Sc3InBi2O4 [Amm2] by DFT (PBEsol) (remark: doubtful: the cell and its end members may not have kept one structure) -> energy of mixing from Sc2BiO2 and In2BiO2 in the I4/mmm structure -7.059 meV/atom